First-principles data

At the TPSS level, Ni<sub>2</sub>Cu<sub>2</sub>LiLa (P-3m1) (+2% (10-10) biaxial strain) shows a near-Fermi-level density of states (DOS, window half-width ≈ 0.2 eV) of 0.545 states/eV per atom. According to DFT (PBEsol), TiAl3-type InPd<sub>3</sub> has a near-Fermi-level density of states (DOS, window half-width ≈ 0.2 eV) of 0.439 states/eV per atom and a mean Fermi velocity ⟨v<sub>F</sub>⟩ of 5.954 10⁵ m/s. According to DFT (PBEsol), ordered In<sub>0.5</sub>Al<sub>0.5</sub>Ag<sub>3</sub> (P4/mmm) has a near-Fermi-level density of states (DOS, window half-width ≈ 0.2 eV) of 0.256 states/eV per atom. According to BEEF-vdW, Cu<sub>3</sub>AgCo (R3m) (-3% biaxial strain parallel to (0001), zero out-of-plane strain) has a near-Fermi-level density of states (DOS, window half-width ≈ 0.2 eV) of 0.521 states/eV per atom, a spin polarization near the Fermi level of -44.53 %, a largest on-site spin moment of 1.673 μ_B, a strain-induced change in total energy of 25.94 meV atom⁻¹ and an average in-plane stress (tensile positive) of -11.07 GPa. At the LDA (VWN) level, Al<sub>3</sub>Rh<sub>2</sub>Ru (P-3m1) shows a near-Fermi-level density of states (DOS, window half-width ≈ 0.2 eV) of 0.197 states/eV per atom. At the WC level, AlCo<sub>4</sub>Mn<sub>2</sub>Ge (P4/mmm) shows a near-Fermi-level density of states (DOS, window half-width ≈ 0.2 eV) of 0.393 states/eV per atom, a spin polarization near the Fermi level of 94.53 % and a largest on-site spin moment of 2.739 μ_B. At the DFT (PBEsol) level, NbWAl₂Rh₂ (Imm2, No. 44) (in the unit cell of NbWRu₂Rh₂) shows a near-Fermi-level density of states (DOS, window half-width ≈ 0.2 eV) of 0.920 states/eV per atom. At the vdW-DF-C09 level, TaIr3Ga2 (P4/mmm) (at 5 GPa) shows a near-Fermi-level density of states (DOS, window half-width ≈ 0.2 eV) of 0.286 states/eV per atom. According to DFT (r2SCAN), Pd<sub>2</sub>LiSb (Fm-3m) (cell parameters taken from YPd<sub>2</sub>Sb) has a near-Fermi-level density of states (DOS, window half-width ≈ 0.2 eV) of 0.478 states/eV per atom and a mean Fermi velocity ⟨v<sub>F</sub>⟩ of 6.927 10⁵ m/s. At the DFT (PBEsol) level, Fe<sub>4</sub>Pt<sub>3</sub> (I4/mmm) shows a near-Fermi-level density of states (DOS, window half-width ≈ 0.2 eV) of 0.955 states/eV per atom, a spin polarization near the Fermi level of -50.90 % and a largest on-site spin moment of 2.745 μ_B. At the r2SCAN+rVV10 level, BiInTi<sub>6</sub> (Pm-3) shows a near-Fermi-level density of states (DOS, window half-width ≈ 0.2 eV) of 1.586 states/eV per atom. At the hybrid DFT (HSE06) level, VMoS<sub>3</sub>Se (Pm) shows a near-Fermi-level density of states (DOS, window half-width ≈ 0.2 eV) of 0.227 states/eV per atom. At the DFT (LDA) level, rock-salt ScN shows a near-Fermi-level density of states (DOS, window half-width ≈ 0.2 eV) of 0.035 states/eV per atom. At the DFT (PBEsol) level, CuYSi (P4/nmm) shows a near-Fermi-level density of states (DOS, window half-width ≈ 0.2 eV) of 0.387 states/eV per atom. According to DFT (r2SCAN), Zn<sub>2</sub>Pt<sub>3</sub>V (P4/mmm) (+1.6% (001) biaxial strain) has a near-Fermi-level density of states (DOS, window half-width ≈ 0.2 eV) of 0.525 states/eV per atom, a strain-induced change in total energy of 6.107 meV atom⁻¹ and an average in-plane stress (tensile positive) of 4.186 GPa. According to LDA (VWN), Pt<sub>4</sub>ScSr<sub>3</sub> (P4/mmm) (remark: doubtful) has a near-Fermi-level density of states (DOS, window half-width ≈ 0.2 eV) of 0.409 states/eV per atom. According to hybrid DFT (HSE06), Pb<sub>5</sub>Au<sub>2</sub> (R-3m) has a near-Fermi-level density of states (DOS, window half-width ≈ 0.2 eV) of 0.434 states/eV per atom. At the DFT (r2SCAN) level, Ni6Ga2Zn (C2/m) shows a near-Fermi-level density of states (DOS, window half-width ≈ 0.2 eV) of 0.860 states/eV per atom. At the hybrid DFT (HSE06) level, Ru<sub>2</sub>YAsP (I4mm) shows a near-Fermi-level density of states (DOS, window half-width ≈ 0.2 eV) of 0.286 states/eV per atom. According to hybrid DFT (HSE06), Al<sub>3</sub>Cu<sub>2</sub>Ag (P-3m1) has a near-Fermi-level density of states (DOS, window half-width ≈ 0.2 eV) of 0.272 states/eV per atom. According to DFT (r2SCAN), Nb<sub>2</sub>TiSi<sub>2</sub> (P4/mbm) (-1.5% (001) biaxial strain) has a near-Fermi-level density of states (DOS, window half-width ≈ 0.2 eV) of 0.250 states/eV per atom, a strain-induced change in total energy of 9.129 meV atom⁻¹ and an average in-plane stress (tensile positive) of -6.164 GPa. At the TM level, BaSrMg2In6 (C222) shows a near-Fermi-level density of states (DOS, window half-width ≈ 0.2 eV) of 0.299 states/eV per atom. At the DFT (PBEsol) level, Rh8Ni (I4/mmm) shows a near-Fermi-level density of states (DOS, window half-width ≈ 0.2 eV) of 1.522 states/eV per atom. At the DFT (PBEsol) level, Ga<sub>2</sub>Ag<sub>2</sub>ScSr (P-3m1) (ε_[0001] = +0.75%, uniaxial) shows a near-Fermi-level density of states (DOS, window half-width ≈ 0.2 eV) of 0.513 states/eV per atom, a strain-induced change in total energy of 0.311 meV atom⁻¹ and a σ (uniaxial, tension positive) of 0.637 GPa.